[r²SCAN] Hf1 Mo1 Rh1 Ta1 in P4mm (remark: doubtful): ⟨v_F⟩ = 3.398 10⁵ m/s
[r²SCAN] Ca3 Zn1 in Pm-3m (remark: doubtful): ⟨v_F⟩ = 2.962 10⁵ m/s
[LDA (VWN)] InSb in P4/nmm (remark: doubtful): ⟨v_F⟩ = 5.376 10⁵ m/s
[r²SCAN] Cd1 Cu1 Ti1 Zn1 in Pmmm (remark: doubtful): ⟨v_F⟩ = 3.485 10⁵ m/s
[SOGGA] Ag1 Au2 Zn1 in P4/mmm (remark: doubtful): ⟨v_F⟩ = 10.93 10⁵ m/s
[r²SCAN] Mo1 Pt2 in I4/mmm: ⟨v_F⟩ = 2.407 10⁵ m/s, unscreened plasma energy averaged over polarisation directions = 2.637 eV, intraband plasma energy for polarisation parallel to the basal plane = 2.795 eV, free-carrier plasma energy in the c direction = 2.289 eV, orientation-averaged ρλ product = 28.17 10⁻¹⁶ Ω m², product of resistivity and electron mean free path in the ab plane = 26.75 10⁻¹⁶ Ω m²
[r²SCAN] Hf1 Mg1 Zn1 Zr1 in P4mm (remark: doubtful): ⟨v_F⟩ = 3.607 10⁵ m/s
[HISS] W2RuAl in Cmmm (remark: doubtful): ⟨v_F⟩ = 4.761 10⁵ m/s
[LAK] Au2 Mg1 Mo1 in P4/mmm: ⟨v_F⟩ = 5.700 10⁵ m/s
[r²SCAN] AlZr in P4/nmm, on the lattice of MgZr: ⟨v_F⟩ = 3.217 10⁵ m/s, product of resistivity and electron mean free path in the ab plane = 12.65 10⁻¹⁶ Ω m²
[r²SCAN] Ba3 Y1 in P-6m2 (remark: doubtful): ⟨v_F⟩ = 1.671 10⁵ m/s
[LDA (VWN)] Cu1 In1 Sn2 in P4/mmm, on the lattice of Ag2CuIn (remark: doubtful): ⟨v_F⟩ = 11.39 10⁵ m/s